adsorption system of TaI₅ on hydroxylated Al₂O₃(0001) (α phase), 15.3 bridging OH nm^-2, coverage 0.73 per nm², intact | r2SCAN+rVV10 (remark: a bond of the surface opens) | minimum Ta-O distance between adsorbate Ta and surface O: 1.82 Å | shortest O-H···I hydrogen bond length, from surface H to acceptor I: 2.22 Å | largest change in I-Ta bond length on adsorption: 0.216 Å